Crystal, System, Theory, Remark, Result
"a-InGaZnO4 (low density, 5.24 g/cc)", "In atom (bonded to 5 O at 1.99 to 2.35 Å), defect-free quenched configuration #4", r2SCAN meta-GGA, "such values missed their lab check, which had only other elements; a learned potential made the glass; the sign means little, as η is near 1", C_Q(¹¹⁵In) -220 MHz; EFG asymmetry parameter η 0.98
amorphous indium zinc oxide with an atomic In:Zn ratio of 5:1, "In atom (bonded to 5 O; to 4 O without the defect; 3.18 Å from the defect) at interstitial H (charge -1; as H on metal; nearest metals In at 1.9 Å, In at 2.3 Å, Zn at 2.6 Å, Zn at 2.9 Å and In at 3.2 Å)", LAK on r2SCAN geometries, "such values missed their lab check, which had only other elements; a learned potential made the glass; usually not the lowest form at this charge", C_Q(¹¹⁵In) 117 MHz
am-In2O3, "In atom (bonded to 5 O; 2.63 Å from the defect) at interstitial H (charge +1; as a hydroxyl; nearest metals In at 2.6 Å, In at 2.6 Å, In at 2.6 Å, In at 3.1 Å and In at 3.5 Å)", HSE06 on r2SCAN geometries, "such values missed their lab check, which had only other elements; a learned potential made the glass", C_Q(¹¹⁵In) 215 MHz
amorphous In-Ga-Zn-O (In:Ga:Zn = 2:2:1), "In atom (bonded to 6 O at 2.07 to 2.44 Å), defect-free quenched configuration #4", r2SCAN with semicore states, "such values missed their lab check, which had only other elements; a learned potential made the glass", C_Q(¹¹⁵In) 401 MHz
amorphous In-Ga-Zn-O (In:Ga:Zn = 1:1:2), "In atom (bonded to 6 O; to 5 O without the defect; 3.82 Å from the defect) at interstitial H (charge -1; as H on metal; nearest metals Zn at 1.5 Å, In at 2.0 Å, In at 3.3 Å, Zn at 3.6 Å and In at 3.7 Å)", LAK on r2SCAN geometries, "such values missed their lab check, which had only other elements; a learned potential made the glass; usually not the lowest form at this charge; includes a lasting rearrangement of the glass", C_Q(¹¹⁵In) -267 MHz
amorphous In-Ga-Zn-O (In:Ga:Zn = 1:4:1), "In atom (bonded to 6 O; 3.79 Å from the defect) at interstitial H (charge -1; as H on metal; nearest metals In at 1.9 Å, In at 2.0 Å, Zn at 2.8 Å, In at 2.9 Å and Ga at 3.2 Å)", r2SCAN meta-GGA, "such values missed their lab check, which had only other elements; a learned potential made the glass; usually not the lowest form at this charge", C_Q(¹¹⁵In) -180 MHz; EFG asymmetry parameter η 0.62
amorphous In-Ga-Zn-O (In:Ga:Zn = 3:1:2), "In atom (bonded to 5 O; to 6 O without the defect; 2.25 Å from the defect) at an O vacancy (charge 0; the missing O was bonded to 4 In; nearest metals In at 1.7 Å, In at 2.1 Å, In at 2.2 Å, In at 2.4 Å and Ga at 3.4 Å)", r2SCAN meta-GGA, "such values missed their lab check, which had only other elements; a learned potential made the glass; includes a lasting rearrangement of the glass", C_Q(¹¹⁵In) -258 MHz; EFG asymmetry parameter η 0.59
amorphous In-Ga-Zn-O (In:Ga:Zn = 3:2:1), "In atom (bonded to 5 O; 3.87 Å from the defect) at an O vacancy (charge 0; the missing O was bonded to 2 In and 1 Ga; nearest metals In at 1.7 Å, In at 1.8 Å, Ga at 2.4 Å, In at 3.0 Å and Ga at 3.4 Å)", LAK on r2SCAN geometries, "such values missed their lab check, which had only other elements; a learned potential made the glass", C_Q(¹¹⁵In) 166 MHz